germanium (#139), initial space group: Immm | GFN1-xTB (tight binding) | DOS near E$_{F}$ (about ±0.4 eV) 0.508 states/eV per atom | E − E(diamond structure) 809.5 meV atom⁻¹